Simulation summary

β-KP2SbSe6 in P2_1, monoclinic, neutral vacancy on the P sublattice (site 2 of 2), 40-atom simulation cell by EV93 => calculated E_gap (HOMO-LUMO) 0.686 eV
Mo3VS4Te4 in Imm2, orthorhombic, neutral vacancy on the S sublattice (next to 3 Mo), 24 atoms per supercell, pure elements as reference by PET-OMat-S (machine-learned potential) (remark: doubtful: it includes the strain energy of another functional's geometry) => energy of formation 3.46 eV
γ'-MoC in P6_3/mmc, hexagonal, In dopant on a Mo site (site 1 of 2), 1/16 substitution by optB88-vdW (remark: doubtful: it includes the strain energy of another functional's geometry) => ΔE_sub 5.50 eV
Fr2RbBiF6 in Fm-3m, cubic, neutral Rb antisite on the Fr site, 40-atom simulation cell by AK13 => calculated widest band gap in the vicinity of the Fermi level 6.395 eV, calculated E_gap (HOMO-LUMO) 6.395 eV
ThZn4 in I4/mmm, tetragonal, (100) surface, 4.2 Å slab by HSE06 => WF 4.13 eV
LaCrCl3F3 in Fmm2, orthorhombic by RS-DDH => magnetization M 0.38 μB per atom
SnGeSTe in Pm, monoclinic, two-dimensional (2D) nanosheet, 2-layer stack by r²SCAN+rVV10 (remark: doubtful) => ionization potential (IP) 5.08 eV
perovskite ZnGeO3 in Pnma, orthorhombic, (100) surface, 10.1 Å slab by r2SCAN => ionization potential (IP) 6.92 eV
MnNi5 in P-62m, hexagonal, (10-10) surface, 7.4 Å slab by PBEsol+DMFT => maximum dynamically screened moment of a d shell in the paramagnetic state 3.598 Bohr magnetons, maximum instantaneous local moment of a d shell 3.739 Bohr magnetons
CaHgI2 in R-3m, (11-20) surface, 19.7 Å film by HSE06 => calculated min. direct gap 3.889 eV
VMo in Pm-3m, cubic, Nb dopant on a vanadium site, 1/16 substitution by r2SCAN => unit cell dimension a 3.068 Å, average distance from the impurity site to the 8 nearest atoms 2.693 Å, relative change in volume per atom 1.088 %
SnSb2Te4 in R-3m, rhombohedral, Hg dopant on a Sb site, 1/8 substitution by r²SCAN+rVV10 => ΔE_sub 0.20 eV